Simulation summary

Crystal  Space group  System  Functional  Result
RuWSi$_{4}$  C2/m, #12  -  BLYP  volume 14.3 Å³/atom
B4 magnesium oxide  -  +1% biaxial strain parallel to (10$\bar{1}$0)  PET-OMAD-S (machine-learned potential)  lowest optical phonon at the zone centre (negative if imaginary) 178.2 cm⁻¹
Al$_{2}$Ga$_{3}$InN$_{6}$  Cm, #8  -  HSE06@PBE  theoretical smallest direct gap 3.248 eV
Ni4SiGe3  Cm  -  r²SCAN+rVV10  volume 12.8 Å³/atom